Simulation summary

r2SCAN meta-GGA run on Ag2AuPt (11-20) in P-6m2, 5.6 Å film finished: electron work function = 4.54 eV
HSE12s run on ordered Ge0.75Si0.25 (010) in Pmm2, 19.5 Å film, hydrogen-capped finished: electron affinity (EA) = 3.59 eV
DFT-LDA run on NiCo3Ti2Si2Ge2 in C2 (remark: doubtful: it includes the strain energy of another functional's geometry) finished: formation energy = -0.54 eV per atom
GGA-PBEsol run on BiLaRb2S4 in P2/m, neutral sulfur vacancy defect (next to 1 Bi and 2 La), 32-atom cell (remark: doubtful) finished: computed widest band gap in the vicinity of the Fermi level = 1.168 eV
GGA-PBEsol run on InAu5 in P4/mmm, silver dopant on a gold site (next to 9 Au and 1 In), 1 in 20 finished: substitutional energy = -0.08 eV
OFR2 run on Ti2WZr2C5 in R-3m finished: density of states within about 0.4 eV of the Fermi energy = 0.243 states/eV per atom
optPBE-vdW run on InAlS3 in C2/m finished: directionally averaged hole effective mass (harmonic mean) = 2.422 mₑ
DFT-LDA run on Pt2SnNbS8 in C2/m, neutral sulfur vacancy defect (site 3 of 4), 24-atom cell finished: density of states within about 0.4 eV of the Fermi energy = 0.329 states/eV per atom
HSE06 hybrid DFT run on PtMg2Sr in R3m, gold dopant on a platinum site, 1 in 8 finished: density of states within about 0.4 eV of the Fermi energy = 0.487 states/eV per atom
r2SCAN meta-GGA run on Y4RhAl in F-43m, Au substituting for Rh, 1 in 4 finished: substitutional energy = 0.22 eV
LDA (VWN) run on BiY4Te3 in Cmmm finished: density of states within about 0.4 eV of the Fermi energy = 0.537 states/eV per atom
HSE06 hybrid DFT run on MnKSbI6 in P312 finished: unit cell dimension a = 7.669 Å, cell parameter along the c axis = 7.847 Å, volumetric mass density = 4.060 g/cm^3, average nearest-neighbor distance ⟨d_NN⟩ = 3.008 Å, min. internuclear distance = 2.923 Å
r²SCAN+D3(BJ) run on ordered W0.4Mo0.6Se2 in Cm finished: unit cell dimension a = 24.69 Å, lattice parameter b = 3.303 Å, cell parameter along the c axis = 7.547 Å, volumetric mass density = 7.802 g/cm^3, average nearest-neighbor distance ⟨d_NN⟩ = 2.524 Å, angle β between the conventional lattice vectors a and c = 91.47 deg
DFT-LDA run on Pb2SrO2Cl2 in C2/m, two-dimensional structure, 1 layer finished: electron affinity (EA) = 3.45 eV
WC run on Fe3Zr2Si in P63/mmc finished: density of states within about 0.4 eV of the Fermi energy = 0.707 states/eV per atom, spin polarization near the Fermi level = -13.78 %, highest spin magnetic moment among all atomic sites = 1.511 μB
r2SCAN meta-GGA run on alpha-AuTi (100), 6.6 Å film finished: density of states within about 0.2 eV of the Fermi energy = 1.060 states/eV per atom